Simulation summary

Q: What does r²SCAN+rVV10 with HSE06 band edges give for C2/c Y2GeO5(10-1) on I41/a ZrGeO4(112)?
A: The valence band discontinuity ΔEv (positive if higher in Y2GeO5) is 0.243 eV and the conduction band discontinuity ΔEc (positive if higher in Y2GeO5) is 0.283 eV.